1. α-Al2O3 in #167, F-for-O substitution complexed with H in an interstitial position, spin-1/2 center with charge -1 and roughly C1 symmetry: DD-PBE0 on HSE06 geometries (remark: this charge is never the stable one) total spin-up minus spin-down population of the Al atoms 0.52 electrons, total spin-up minus spin-down population of the F atoms 0.07 electrons, total spin-up minus spin-down population of the H atoms 0.14 electrons, total spin-up minus spin-down population of the O atoms 0.26 electrons
2. AlN, Si-for-N substitution, net charge +1, S = 1 spin state, roughly Cs-symmetric: PBEsol on HSE06 geometries total spin-up minus spin-down population of the Al atoms 0.47 electrons, total spin-up minus spin-down population of the N atoms 0.65 electrons, total spin-up minus spin-down population of the Si atoms 0.89 electrons